DFT results

We ran r2SCAN on Li10Zn4O9 in P42/nmc, no. 137 (at 300 K) and found that its median mean free path Λ of thermal energy carriers is 42 nm, its median phonon group velocity (heat-carrying modes) is 3.3 km s⁻¹ and its thermal-conductivity-weighted median phonon lifetime is 13 ps.
We ran r2SCAN on TbInO3 in P63cm (at 600 K) and found that its median mean free path Λ of thermal energy carriers is 63 nm, its median phonon group velocity (heat-carrying modes) is 2.8 km s⁻¹ and its thermal-conductivity-weighted median phonon lifetime is 15 ps.
When ordered Sn0.25Ge0.75Te in R3m, no. 160 (at 300 K) is calculated with r2SCAN+rVV10, the median mean free path Λ of thermal energy carriers is 10 nm, the median phonon group velocity (heat-carrying modes) is 1.5 km s⁻¹ and the thermal-conductivity-weighted median phonon lifetime is 7.3 ps.
We ran r2SCAN on Sr6HoSc(BO3)6 in R-3, no. 148 (at 600 K) and found that its median mean free path Λ of thermal energy carriers is 7.2 nm, its median phonon group velocity (heat-carrying modes) is 2.8 km s⁻¹ and its thermal-conductivity-weighted median phonon lifetime is 1.8 ps.
When RbScS2 in R-3m (at 600 K) is calculated with r2SCAN, the median mean free path Λ of thermal energy carriers is 7.2 nm, the median phonon group velocity (heat-carrying modes) is 2.9 km s⁻¹ and the thermal-conductivity-weighted median phonon lifetime is 3.1 ps.
When Sr3Fe2(SeO3)6 in R-3c, no. 167 (at 600 K) is calculated with r2SCAN+U, the median mean free path Λ of thermal energy carriers is 19 nm, the median phonon group velocity (heat-carrying modes) is 2.3 km s⁻¹ and the thermal-conductivity-weighted median phonon lifetime is 6.6 ps.
We ran r2SCAN on Ti2GaC MAX phase (at 600 K) and found that its median mean free path Λ of thermal energy carriers is 19 nm, its median phonon group velocity (heat-carrying modes) is 4.0 km s⁻¹ and its thermal-conductivity-weighted median phonon lifetime is 4.4 ps.
We ran r2SCAN+rVV10 on ordered Mg0.8Cd0.2Se in P3m1, no. 156 (at 300 K) and found that its median mean free path Λ of thermal energy carriers is 47 nm, its median phonon group velocity (heat-carrying modes) is 1.8 km s⁻¹ and its thermal-conductivity-weighted median phonon lifetime is 24 ps.
When Ba2YFe3O8 in P4/mmm, no. 123 (at 600 K) is calculated with r2SCAN+U, the median mean free path Λ of thermal energy carriers is 6.2 nm, the median phonon group velocity (heat-carrying modes) is 3.0 km s⁻¹ and the thermal-conductivity-weighted median phonon lifetime is 2.3 ps.
When AlB2-type NbB2 in P6/mmm (at 600 K) is calculated with r2SCAN, the median mean free path Λ of thermal energy carriers is 48 nm, the median phonon group velocity (heat-carrying modes) is 4.0 km s⁻¹ and the thermal-conductivity-weighted median phonon lifetime is 12 ps.
When Cs2KBP2 in C2/m, no. 12 (at 300 K) is calculated with r2SCAN+rVV10, the median mean free path Λ of thermal energy carriers is 9.7 nm, the median phonon group velocity (heat-carrying modes) is 1.4 km s⁻¹ and the thermal-conductivity-weighted median phonon lifetime is 6.4 ps.
When Cu2HgSnTe3Se in Cm, no. 8 (at 300 K) is calculated with r2SCAN+rVV10, the median mean free path Λ of thermal energy carriers is 72 nm, the median phonon group velocity (heat-carrying modes) is 1.6 km s⁻¹ and the thermal-conductivity-weighted median phonon lifetime is 43 ps.
When NdEr3S6 in P21/m, no. 11 (at 600 K) is calculated with r2SCAN, the median mean free path Λ of thermal energy carriers is 18 nm, the median phonon group velocity (heat-carrying modes) is 2.2 km s⁻¹ and the thermal-conductivity-weighted median phonon lifetime is 8.3 ps.
When MoGe2 in Pnma (at 600 K) is calculated with r2SCAN, the median mean free path Λ of thermal energy carriers is 20 nm, the median phonon group velocity (heat-carrying modes) is 3.2 km s⁻¹ and the thermal-conductivity-weighted median phonon lifetime is 6.1 ps.
When Rb2MnU3O11 in R-3c, no. 167 (at 600 K) is calculated with r2SCAN+U, the median mean free path Λ of thermal energy carriers is 8.3 nm, the median phonon group velocity (heat-carrying modes) is 2.4 km s⁻¹ and the thermal-conductivity-weighted median phonon lifetime is 3.5 ps.
When ZnInGaTeSe3 in P1, no. 1 (at 300 K) is calculated with r2SCAN+rVV10, the median mean free path Λ of thermal energy carriers is 89 nm, the median phonon group velocity (heat-carrying modes) is 1.9 km s⁻¹ and the thermal-conductivity-weighted median phonon lifetime is 42 ps.
We ran r2SCAN+U on W(PO4)F in C2/c, no. 15 (at 600 K) and found that its median mean free path Λ of thermal energy carriers is 5.2 nm, its median phonon group velocity (heat-carrying modes) is 2.4 km s⁻¹ and its thermal-conductivity-weighted median phonon lifetime is 2.4 ps.
When ZnGa2Te3S in P1, no. 1 (at 600 K) is calculated with r2SCAN+rVV10, the median mean free path Λ of thermal energy carriers is 48 nm, the median phonon group velocity (heat-carrying modes) is 1.9 km s⁻¹ and the thermal-conductivity-weighted median phonon lifetime is 21 ps.
When Zn3In2F8 in C2/m, no. 12 (at 300 K) is calculated with r2SCAN+rVV10, the median mean free path Λ of thermal energy carriers is 22 nm, the median phonon group velocity (heat-carrying modes) is 1.7 km s⁻¹ and the thermal-conductivity-weighted median phonon lifetime is 12 ps.
When CaBi2Se4 in R-3m, no. 166 (at 600 K) is calculated with r2SCAN+rVV10, the median mean free path Λ of thermal energy carriers is 11 nm, the median phonon group velocity (heat-carrying modes) is 1.5 km s⁻¹ and the thermal-conductivity-weighted median phonon lifetime is 7.5 ps.
We ran r2SCAN+rVV10 on K3P11 in Pbcn, no. 60 (at 300 K) and found that its median mean free path Λ of thermal energy carriers is 18 nm, its median phonon group velocity (heat-carrying modes) is 1.6 km s⁻¹ and its thermal-conductivity-weighted median phonon lifetime is 10 ps.
When Na3Sr2TaO6 in C2/m, no. 12 (at 600 K) is calculated with r2SCAN, the median mean free path Λ of thermal energy carriers is 21 nm, the median phonon group velocity (heat-carrying modes) is 3.2 km s⁻¹ and the thermal-conductivity-weighted median phonon lifetime is 6.1 ps.
When Gd2SnS5 in Pbam (at 600 K) is calculated with r2SCAN, the median mean free path Λ of thermal energy carriers is 10 nm, the median phonon group velocity (heat-carrying modes) is 2.3 km s⁻¹ and the thermal-conductivity-weighted median phonon lifetime is 4.4 ps.
When ZrS2 in R-3m (at 300 K) is calculated with r2SCAN+rVV10, the median mean free path Λ of thermal energy carriers is 55 nm, the median phonon group velocity (heat-carrying modes) is 3.6 km s⁻¹ and the thermal-conductivity-weighted median phonon lifetime is 13 ps.